{"compound": "C14 Laves phase TiCr2", "method": "DFT (r2SCAN)", "⟨V_Bader⟩(Ti) [Å³]": 10.4, "⟨V_Bader⟩(Cr) [Å³]": 14.7}
{"compound": "cubic Mn15O20Br6", "space_group": "Fm-3m", "method": "r²SCAN+U", "⟨V_Bader⟩(Mn) [Å³]": 8.5, "⟨V_Bader⟩(O) [Å³]": 12.2, "⟨V_Bader⟩(Br) [Å³]": 31.2}
{"compound": "NaBiCd2O4", "space_group": "I-4m2", "method": "DFT (r2SCAN)", "⟨V_Bader⟩(Na) [Å³]": 7.5, "⟨V_Bader⟩(Bi) [Å³]": 17.4, "⟨V_Bader⟩(Cd) [Å³]": 14.5, "⟨V_Bader⟩(O) [Å³]": 13.7}
{"compound": "spinel Sn3N4", "method": "DFT (r2SCAN)", "⟨V_Bader⟩(Sn) [Å³]": 12.2, "⟨V_Bader⟩(N) [Å³]": 13.9}